First-principles data

1. restructured bare (001) surface of monoclinic HfO2 following uptake of 2.8 HF per nm², reaction HF(g) → HF(surface, split or whole), 1.05 nm² supercell: (RPA+rSE)@PBEsol//r2SCAN+rVV10 (remark: not checked against measurements; a rebuilt layer, which a real surface needn't reach; rSE may overbind here) mean ΔE_rxn from zero up to this coverage -2.55 eV